Calculated properties

Q: What does golden rule on k·p from HSE with spin-orbit coupling, exact exchange interpolated by composition give for strained Ga3InSb4 with ε = −0.8%?
A: The second-order radiative rate coefficient B is 0.805 10⁻¹⁰ cm³/s.